DFT results

When La2Au2Al (P4/mbm) is calculated with HSE12s, the density of states N(E) averaged over approximately EF ± 0.4 eV is 0.607 states/eV per atom.
We ran DFT (r2SCAN) on the neutral point defect Oᵢ in Ir₇Pt (Fm3̄m, #225) (32 atoms per supercell) and found that its density of states N(E) averaged over approximately EF ± 0.4 eV is 1.001 states/eV per atom.
When the neutral point defect Hf(Pt) (site 3 of 4) in Hf₂Pt₉Bi (P4/mmm, #123) (24 atoms per supercell) is calculated with DFT (r2SCAN), the density of states N(E) averaged over approximately EF ± 0.4 eV is 0.462 states/eV per atom.
We ran vdW-DF-cx on the neutral point defect Al(Mn) in TaVMn₂Ir₂Al₂ (P4̄m2, #115) (32 atoms per supercell) and found that its density of states N(E) averaged over approximately EF ± 0.4 eV is 0.648 states/eV per atom.
When MgAg₅Ga₆ (C2/m, #12) is calculated with DFT (r2SCAN), the density of states N(E) averaged over approximately EF ± 0.4 eV is 0.318 states/eV per atom.
When the neutral point defect W(Mo) (site 1 of 2) in TaWMo₂N₄ (C2, #5) (24 atoms per supercell) is calculated with DFT (PBEsol), the density of states N(E) averaged over approximately EF ± 0.4 eV is 0.498 states/eV per atom.
When Ta₈CuAuAlGa (P422, #89) is calculated with DFT (r2SCAN), the density of states N(E) averaged over approximately EF ± 0.4 eV is 0.612 states/eV per atom and the Ta₈CuAuGa₂–Ta₈CuAuAl₂ mixing energy (P422 endmembers as reference) is 10.62 meV atom⁻¹.
We ran hybrid DFT (HSE06) on the neutral point defect V(O) (next to 2 Ru) in LiBa₃Ru₂O₉ (P3̄m1, #164) (30 atoms per supercell) and found that its density of states N(E) averaged over approximately EF ± 0.4 eV is 0.407 states/eV per atom.
When the point defect Ag(Rh) (site 2 of 3) in W₄Rh₅Zn (P4/mmm, #123) (x_Ag = 20%) is calculated with hybrid DFT (HSE06), the density of states N(E) averaged over approximately EF ± 0.4 eV is 0.431 states/eV per atom.
When WIr₂Al (P4/mmm, #123) is calculated with DFT (r2SCAN), the density of states N(E) averaged over approximately EF ± 0.4 eV is 0.262 states/eV per atom, the arithmetic mean of the Voigt and Reuss shear moduli is 185.0 GPa, the Young's modulus (Voigt–Reuss–Hill average) is 460.7 GPa, the elastic modulus C11 is 610.3 GPa, the elastic modulus C12 is 126.7 GPa and the elastic modulus C13 is 195.6 GPa.
When the neutral point defect V(Pd) (4-fold site) in Sr₂PtPd₃Ga₄ (P4̄m2, #115) (30 atoms per supercell) is calculated with hybrid DFT (HSE06), the density of states N(E) averaged over approximately EF ± 0.4 eV is 0.399 states/eV per atom.
We ran DFT (PBEsol) on Pt substituting for Hf in Hf2Si (I4/mcm) (1 in 16) and found that its density of states N(E) averaged over approximately EF ± 0.4 eV is 0.555 states/eV per atom.
When the neutral point defect Bᵢ in Sr₃Ta₂O₇ (I4/mmm, #139) (24 atoms per supercell) is calculated with HSEsol, the density of states N(E) averaged over approximately EF ± 0.4 eV is 0.054 states/eV per atom.
When a neutral O interstitial in Ti4CSb2P (P-3m1) (32-atom cell) is calculated with DFT (r2SCAN), the density of states N(E) averaged over approximately EF ± 0.4 eV is 0.534 states/eV per atom.
When Ir₃PtCu₄ (C2/m, #12) is calculated with SCAN+rVV10, the density of states N(E) averaged over approximately EF ± 0.4 eV is 1.069 states/eV per atom.
We ran MS1 on Nb3WMn8 (P3m1) and found that its density of states N(E) averaged over approximately EF ± 0.4 eV is 1.304 states/eV per atom.
We ran r2SCAN+D3(BJ)-ATM on CaPd₄Sn₂ (I4/mcm, #140) and found that its density of states N(E) averaged over approximately EF ± 0.4 eV is 0.372 states/eV per atom.
We ran WC on a neutral Pd-on-Cu antisite in PdCuAsO (P4/nmm) (32-atom cell) and found that its density of states N(E) averaged over approximately EF ± 0.4 eV is 0.557 states/eV per atom.
When TiVMo₂Pd₂ (Imma, #74) is calculated with WC, the density of states N(E) averaged over approximately EF ± 0.4 eV is 0.710 states/eV per atom.
We ran hybrid DFT (HSE06) on CaScSb (P4/nmm, #129) and found that its density of states N(E) averaged over approximately EF ± 0.4 eV is 0.475 states/eV per atom.
When Al substituting for Si in MgPtSi (Pnma) (1 in 16) is calculated with DFT (r2SCAN), the density of states N(E) averaged over approximately EF ± 0.4 eV is 0.273 states/eV per atom.
When the point defect Nb(Ti) in TiTa₄ (R3̄m, #166) (1 out of 7) is calculated with hybrid DFT (HSE06), the density of states N(E) averaged over approximately EF ± 0.4 eV is 1.138 states/eV per atom.
We ran DFT-LDA on the neutral point defect V(Pt) (next to 1 Ni, 8 Pt and 3 Zn) in Pt₆NiZn₂ (Fmmm, #69) (27 atoms per supercell) and found that its density of states N(E) averaged over approximately EF ± 0.4 eV is 0.977 states/eV per atom.
We ran DFT (PBEsol) on the neutral point defect Nᵢ in Pt₂SnBi (P6̄m2, #187) (32 atoms per supercell) and found that its density of states N(E) averaged over approximately EF ± 0.4 eV is 0.411 states/eV per atom.
We ran hybrid DFT (HSE06) on NiIr₂Si₂ (C2/m, #12) and found that its density of states N(E) averaged over approximately EF ± 0.4 eV is 0.362 states/eV per atom.
We ran mBEEF on HfIr₂Zn (Fm3̄m, #225) (remark: doubtful) and found that its density of states N(E) averaged over approximately EF ± 0.4 eV is 0.166 states/eV per atom.
We ran DFT (PBEsol) on TaWAs2 (Pmn21) and found that its density of states N(E) averaged over approximately EF ± 0.4 eV is 0.436 states/eV per atom and its WAs–TaAs mixing energy (Pnma endmembers as reference) is -13.26 meV atom⁻¹.
We ran DFT (PBEsol) on the point defect Mg(Bi) (site 1 of 3) in HfZr₃Bi₄ (Pmmn, #59) (1 out of 16) and found that its density of states N(E) averaged over approximately EF ± 0.4 eV is 0.618 states/eV per atom.
We ran r2SCAN+D3(BJ) on the point defect S(Se) (6-fold site) in As₈Se₃ (R3̄m, #166) (1 out of 12) and found that its density of states N(E) averaged over approximately EF ± 0.4 eV is 0.102 states/eV per atom.
We ran DFT (r2SCAN) on the neutral point defect V(In) (site 6 of 6) in In₃N₂As (Cm, #8) (36 atoms per supercell) and found that its density of states N(E) averaged over approximately EF ± 0.4 eV is 0.105 states/eV per atom.
We ran DFT (PBEsol) on La substituting for Nb in Nb2AlC MAX phase (P63/mmc) (1 in 16) and found that its density of states N(E) averaged over approximately EF ± 0.4 eV is 0.392 states/eV per atom.
We ran DFT (PBEsol) on a neutral Zr vacancy (site 2 of 3) in Zr3CrAl2C2 (P3m1) (32-atom cell) and found that its density of states N(E) averaged over approximately EF ± 0.4 eV is 0.562 states/eV per atom, its spin polarization P close to the Fermi level is 8.71 %, its net spin magnetic moment per cell is 3.857 μB and its largest on-site spin moment is 1.577 μB.